Computed values

zinc-blende CdS in F-43m, Sn on Cd's site
functional: HSE
distance from the Sn atom to its nearest neighbour, S (charge +2): 2.44 Å
displacement of the Sn atom from the lattice site (charge +2): 0.01 Å
distance from the Sn atom to its nearest neighbour, S (charge 0): 2.70 Å
displacement of the Sn atom from the lattice site (charge 0): 0.22 Å

galena (PbS), Sn_Pb
functional: DD-RSH-CAM
distance from the Sn atom to its nearest neighbour, S (charge +2): 2.59 Å
displacement of the Sn atom from the lattice site (charge +2): 0.00 Å